First-principles data

Ca$_{3}$Ir (#63) by r2SCAN+rVV10 => volume 28.8 Å³/atom
Sr$_{2}$InIrO$_{6}$ (011) surface (#14), outermost layer half a layer of In, subsurface O by r2SCAN => surface LUMO depth below the bulk conduction band minimum 0.10 eV, isotropic surface stress f (tensile positive) 0.8 N/m
MgZr$_{2}$ (01$\bar{1}$2) surface (#166), outermost layer half a layer of Mg, subsurface Zr by r2SCAN => surface formation energy 1.49 J/m^2
LaZn$_{3}$As$_{3}$ (#62), As self-interstitial, at the chemical potential limit most favorable to the defect by r2SCAN with HSE06 band edges => formation energy (charge +1, Fermi level at VBM) 1.87 eV, formation energy (charge -1, Fermi level at VBM) 2.50 eV
cubic GaAs, complex formed by S incorporated on the As sublattice and Mg incorporated on the Ga sublattice by HSE06 => M$_{tot}$ (q = 0) 0 μ_B
anorpiment (As$_{2}$S$_{3}$), neutral S vacancy, Wyckoff position 2i (0.1, 0.08, 0.12), S-rich limit by r2SCAN+rVV10 => formation enthalpy 0.88 eV
C$_{7}$H$_{3}$NO$_{4}$Pb (#14) by r2SCAN+rVV10 => electron affinity (EA) of a single layer 2.33 eV, monolayer thickness excluding van der Waals radii 11.11 angstrom, interlayer spacing in the crystal 11.53 angstrom, closest interlayer contact distance 2.40 angstrom
Y4RhAl (F-43m), (100) surface, ending in Y over 2 Y by r2SCAN => E$_{vac}$ − E$_{F}$ 2.87 eV